NbH3Cp adsorbed on Si-terminated NbSi2(10-12) was studied in rev-vdW-DF2 (remark: the surface itself rearranges), where its longest Nb-H bond length in the adsorbate equals 2.02 Å.